Simulation summary

[PET-OMat-S (machine-learned potential)] V2Si5C7 (space group R3m): lowest zone-center optical phonon frequency (negative if imaginary) = 76.06 cm⁻¹